Computed values

Co-Ni compound Co$_{24}$Ni$_5$ [I$\bar{4}$3m, no. 217] | r²SCAN | volume: 11 Å³ per atom
C$_{15}$H$_{14}$N$_4$O$_6$ [P$\bar{1}$, no. 2] | r2SCAN+rVV10 shifted to the HSE06 gap | calculated onset above band gap: 0.05 eV | onset of direct absorption at 10 per μm: 2.26 eV | direct absorption at 589 nm: 0.00 per μm | efficiency of an ideal solar cell 0.5 μm thick by direct absorption: 16.4 %